Computed values

transition-state theory on RPBE//r2SCAN+rVV10 predicts that the reaction Ga(CH3)3(g) + H* → Ga(CH3)2* + CH4(g) (exchange with a surface group; the two bonds swap partners) at a surface Si atom on H-covered Si(001)-2×1 (2.36 nm² cell) (remark: not checked against measurements) has a common logarithm of the reaction rate in s⁻¹ per open site under 1 Torr of reactant gas at 400 °C of -10.4, a common logarithm of the reaction rate in s⁻¹ per open site under 1 Torr of reactant gas at 600 °C of -7.7, a common logarithm of the reaction rate in s⁻¹ per open site under 1 Torr of reactant gas at 800 °C of -6.0 and a common logarithm of the reaction rate in s⁻¹ per open site under 1 Torr of reactant gas at 1000 °C of -4.8. transition-state theory on HSE06-D3(BJ)//r2SCAN+rVV10 with a ωB97M-V cluster correction predicts that the reaction O-SiH(NMe2)2* + NH2 → O-SiH(NMe2)(NMeCH2)* + NH3 (hydrogen abstraction by a radical; following O-H* + SiH(NMe2)3 → O-SiH(NMe2)2* + HNMe2; the grafted Si is bonded to one O of the surface) on low-cristobalite SiO2(101) carrying 4.9 single (Q³) SiOH groups per 100 Å² (A_cell = 1.63 nm²) (remark: not checked against measurements; depends by tenths of an eV on whether the radical is hydrogen-bonded; depends on whether the radical takes a hydrogen bond) has a common logarithm of the reaction rate in s⁻¹ per open site under 1 Torr of reactant gas at 100 °C of 0.2, a common logarithm of the reaction rate in s⁻¹ per open site under 1 Torr of reactant gas at 200 °C of 0.8, a common logarithm of the reaction rate in s⁻¹ per open site under 1 Torr of reactant gas at 300 °C of 1.2, a common logarithm of the reaction rate in s⁻¹ per open site under 1 Torr of reactant gas at 400 °C of 1.6, a log10 surface reaction rate constant (s⁻¹, from the adsorbed state, 100 °C) of 7.7 and a log10 surface reaction rate constant (s⁻¹, from the adsorbed state, 200 °C) of 8.7. transition-state theory on RPBE//r2SCAN+rVV10 gives the reaction Si2H6(g) → Si2H5* + H* (dissociative adsorption; Si2H5 goes to the Ge atom and H to the Si atom) at two bonded surface atoms (bare Si and bare Ge) on otherwise H-covered Si(110) (1.25 nm² cell) (remark: r2SCAN+rVV10 missed its lab check on barriers) a common logarithm of the barrier-crossing frequency per free site, in s⁻¹, from the gas at 1 Torr and 400 °C of -3.6, a common logarithm of the barrier-crossing frequency per free site, in s⁻¹, from the gas at 1 Torr and 600 °C of -2.4, a common logarithm of the barrier-crossing frequency per free site, in s⁻¹, from the gas at 1 Torr and 800 °C of -1.6 and a common logarithm of the barrier-crossing frequency per free site, in s⁻¹, from the gas at 1 Torr and 1000 °C of -1.0.